Crystal & Symmetry & Functional & Result \\
\hline
RhAu7 & Fm-3m & r2SCAN+rVV10 & crystallographic density Dx 18.37 g/cm^3; signed distance to the hull of all other phases (positive above) 70 meV per atom; cohesive energy Ec 3.99 eV atom⁻¹; density of states at the Fermi energy 0.58 per eV per atom \\
Mg8Au6Zn & R-3, rhombohedral & r²SCAN & crystallographic density Dx 8.15 g/cm^3; signed distance to the hull of all other phases (positive above) 26 meV per atom; cohesive energy Ec 2.89 eV atom⁻¹; density of states at the Fermi energy 0.36 per eV per atom \\
NiPdP & P-62m, hexagonal & r²SCAN & crystallographic density Dx 8.70 g/cm^3; signed distance to the hull of all other phases (positive above) 47 meV per atom; cohesive energy Ec 4.51 eV atom⁻¹; density of states at the Fermi energy 0.62 per eV per atom \\
In3AsP2 & Cc, monoclinic & r²SCAN & crystallographic density Dx 5.00 g/cm^3; signed distance to the hull of all other phases (positive above) 3 meV per atom; cohesive energy Ec 3.19 eV atom⁻¹ \\